Simulation summary

Within DFT (PBE), ordered CsCl0.5Br0.5 (R-3m, No. 166) (remark: without LO-TO splitting) is found to have a top zone-centre optical mode of 107 1/cm.
In the lab, TiO2 (anatase, I41/amd) shows a refractive index of 2.55 (powder). In the lab, TiO2 (rutile, P42/mnm) shows an electronic permittivity of 7.33 (low temperature). TiO2 (titanium(IV) oxide) (C222_1, No. 20) was studied in DFT (PBE), where its relative permittivity εr (electronic contribution, averaged over directions) equals 3.208 and its static refractive index n(0) averaged over directions equals 1.791.